DFT results

Task: estimate the r2SCAN+rVV10 result for As3PdRbTh2 [P-6m2].
Answer: energy of formation -1.20 eV/atom